According to r2SCAN, an O atom (bonded to 1 In and 3 Zn; 3.90 Å from the defect) at an O vacancy holding one H (charge +1; as H on metal; the missing O was bonded to 1 In, 1 Ga and 1 Zn; nearest metals Ga at 1.8 Å, Zn at 2.1 Å, In at 2.4 Å, Zn at 3.0 Å and Ga at 3.5 Å) in amorphous InGaZnO4 (remark: such values missed their lab check; a learned potential made the glass; includes a lasting rearrangement of the glass) has a ¹⁷O quadrupolar coupling constant C_Q of 1.77 MHz and an asymmetry ηQ of the quadrupole coupling tensor of 0.78.